First-principles data

DFT-r2SCAN gives LiPr2AgO2Se2 [P-4m2, no. 115] a Pr–O nearest-neighbor distance of 2.37 angstrom, an Ag–Se nearest-neighbor distance of 2.67 angstrom and a Li–Se nearest-neighbor distance of 2.67 angstrom.
DFT-r2SCAN gives LaYPd4 [Cmcm] a shortest Pd–Pd bond length of 2.72 angstrom, an Y–Pd nearest-neighbor distance of 2.93 angstrom and a La–Pd nearest-neighbor distance of 2.94 angstrom.
DFT-r2SCAN predicts that MgHfCoRh [P4mm] has a Hf–Co nearest-neighbor distance of 2.67 angstrom, a Mg–Co nearest-neighbor distance of 2.72 angstrom and a Hf–Rh nearest-neighbor distance of 2.73 angstrom.
r²SCAN+rVV10 gives Na3NpTi2Te6 [C2/m, no. 12] a Ti–Te nearest-neighbor distance of 2.86 angstrom, a Na–Te nearest-neighbor distance of 3.07 angstrom and a Np–Te nearest-neighbor distance of 3.10 angstrom.
DFT-r2SCAN gives ordered Rb0.5Li1.5S [C2/m, no. 12] a Li–S nearest-neighbor distance of 2.28 angstrom and a Rb–S nearest-neighbor distance of 3.43 angstrom.
r²SCAN+rVV10 predicts that CsRb2PuCl8 [P2/m, no. 10] has a Pu–Cl nearest-neighbor distance of 2.59 angstrom, a shortest Cl–Cl bond length of 2.62 angstrom, a Rb–Cl nearest-neighbor distance of 3.17 angstrom and a Cs–Cl nearest-neighbor distance of 3.45 angstrom.
r²SCAN+rVV10 predicts that BaAgCuCl5 [C2/c, no. 15] has a Cu–Cl nearest-neighbor distance of 2.26 angstrom, an Ag–Cl nearest-neighbor distance of 2.45 angstrom and a Ba–Cl nearest-neighbor distance of 3.11 angstrom.
r²SCAN+rVV10 gives GaCrSe3 [P21/m] a Ga–Se nearest-neighbor distance of 2.34 angstrom and a Cr–Se nearest-neighbor distance of 2.53 angstrom.
DFT-r2SCAN predicts that MgIn6Ga2 [Immm, no. 71] has an In–Ga nearest-neighbor distance of 2.89 angstrom and a shortest Mg–Mg bond length of 3.10 angstrom.
DFT-r2SCAN gives SrZn2GaAl [Imm2, no. 44] a Zn–Ga nearest-neighbor distance of 2.56 angstrom, a shortest Zn–Zn bond length of 2.59 angstrom, a Zn–Al nearest-neighbor distance of 2.60 angstrom and a Sr–Ga nearest-neighbor distance of 3.28 angstrom.
DFT-r2SCAN predicts that CaAg6Al6 [Immm, no. 71] has an Ag–Al nearest-neighbor distance of 2.68 angstrom, a shortest Al–Al bond length of 2.69 angstrom and a Ca–Ag nearest-neighbor distance of 3.06 angstrom.
DFT-r2SCAN gives Cs4SrU3O12 [Im-3m, no. 229] a U–O nearest-neighbor distance of 1.93 angstrom, a Sr–O nearest-neighbor distance of 2.52 angstrom and a Cs–O nearest-neighbor distance of 3.15 angstrom.
DFT-r2SCAN gives NiSi4P4 [P1, no. 1] a Si–P nearest-neighbor distance of 2.22 angstrom and a Ni–Si nearest-neighbor distance of 2.24 angstrom.
r²SCAN+U predicts that MgMnGe2O6 [P21/c, no. 14] has a Ge–O nearest-neighbor distance of 1.71 angstrom, a Mg–O nearest-neighbor distance of 1.99 angstrom and a Mn–O nearest-neighbor distance of 2.09 angstrom.
r²SCAN+rVV10 gives Cs3CaIn3I8 [R-3m, no. 166] a Ca–I nearest-neighbor distance of 3.16 angstrom, an In–I nearest-neighbor distance of 3.47 angstrom and a Cs–I nearest-neighbor distance of 3.77 angstrom.
r²SCAN+rVV10 gives Cu2HfTe3 [P21/m, no. 11] a Cu–Te nearest-neighbor distance of 2.62 angstrom, a shortest Cu–Cu bond length of 2.63 angstrom and a Hf–Te nearest-neighbor distance of 2.71 angstrom.
DFT-r2SCAN gives Ti2SnS4 [C2/m, no. 12] a Ti–S nearest-neighbor distance of 2.43 angstrom and a Sn–S nearest-neighbor distance of 2.83 angstrom.
DFT-r2SCAN gives K3LiZr3S8 [R-3m, no. 166] a Zr–S nearest-neighbor distance of 2.56 angstrom, a Li–S nearest-neighbor distance of 2.67 angstrom and a K–S nearest-neighbor distance of 3.11 angstrom.
r²SCAN+rVV10 gives ordered Rb0.75Li0.25TlCl2 [C2/m, no. 12] a Li–Cl nearest-neighbor distance of 2.77 angstrom, a Tl–Cl nearest-neighbor distance of 3.14 angstrom and a Rb–Cl nearest-neighbor distance of 3.17 angstrom.
DFT-r2SCAN gives TiW [P21/m, no. 11] a shortest W–W bond length of 2.68 angstrom and a Ti–W nearest-neighbor distance of 2.69 angstrom.
r²SCAN+rVV10 predicts that Ta2TeSe8 [I422, no. 97] has a shortest Se–Se bond length of 2.44 angstrom, a Ta–Se nearest-neighbor distance of 2.60 angstrom and a shortest Te–Te bond length of 2.72 angstrom.
DFT-r2SCAN gives CoIr2 [C2/m, no. 12] a shortest Ir–Ir bond length of 2.57 angstrom, a shortest Co–Co bond length of 2.60 angstrom and a Co–Ir nearest-neighbor distance of 2.61 angstrom.
DFT-r2SCAN predicts that YSc2ZnO [P4/mmm] has a Sc–O nearest-neighbor distance of 2.20 angstrom, an Y–O nearest-neighbor distance of 2.32 angstrom and an Y–Zn nearest-neighbor distance of 3.11 angstrom.
r²SCAN+U gives CaCoF4 [Cmmm] a Co–F nearest-neighbor distance of 2.00 angstrom and a Ca–F nearest-neighbor distance of 2.23 angstrom.